First-principles data

PdIn2 [I4/mcm] by BEEF-vdW => average volume per atom 21.9 A^3/atom
Mg3HgS4 [Cmmm] by TPSS => average volume per atom 18.9 A^3/atom
Ba6MgZnO8 [R32] by HSE06 hybrid DFT => average volume per atom 18.7 A^3/atom
Sc4TiVPd6 [C2/m] by PET-OMat-S (machine-learned potential) => average volume per atom 17.4 A^3/atom
Ba2TaO4 [I4/mmm], at 2 GPa by DFT (PBEsol) => average volume per atom 15.4 A^3/atom
YTiSi [P4/nmm] by HSE06 hybrid DFT => average volume per atom 20.4 A^3/atom
Hf2Ge [I4/mcm] by rev-vdW-DF2 => average volume per atom 19.0 A^3/atom
Mo2RhPt [Pmmm] by GAM => average volume per atom 15.1 A^3/atom
NbPd4 [I4/m], (001) plane strained biaxially by -1% by AM05 => average volume per atom 14.7 A^3/atom
Nb2RuN [P-6m2] by r2SCAN meta-GGA => average volume per atom 13.5 A^3/atom
LaMnBiO6 [P312] by PET-OMat-S (machine-learned potential) (remark: not the ground state) => average volume per atom 14.3 A^3/atom
Co4Ni [I4/m] by r2SCAN meta-GGA => average volume per atom 10.7 A^3/atom
nitrogen [Cmcm], +1.5% strain applied along the [010] axis by HSE06+D3 (remark: doubtful: two programs disagree under rev-vdW-DF2) => average volume per atom 21.4 A^3/atom
Ti3C [Immm] by DFT (PBEsol) => average volume per atom 14.2 A^3/atom
Ta2V [P4/nmm] by MS0 => average volume per atom 16.2 A^3/atom
BaSr3Hf4O12 [P4/mmm] by DFT (PBEsol) => average volume per atom 14.0 A^3/atom